{"compound": "AgCd2AlTe4", "space_group": "I-42m", "method": "LDA", "theoretical Eg [eV]": 0.73}
{"compound": "Ca2FeMoO6", "space_group": "Fm-3m", "method": "PBEsol+DMFT", "theoretical Eg [eV]": 0.00}